Task: estimate the r²SCAN result for substitutional La_Hf in a TiN(111)/o-Hf₀.₅Zr₀.₅O₂/TiN(111) stack (o-phase Hf₀.₅Zr₀.₅O₂, distance to outer electrode plane 7.7 Å (interface 2), site CN = 7 (O), 6.3×10¹³ cm⁻²) (remark: one site in one model).
Answer: number of Bader electrons that the electrode gains from the defect 0.06, Bader charge of the La atom 2.15 e and length of the La atom's shortest bond, to O 2.26 Å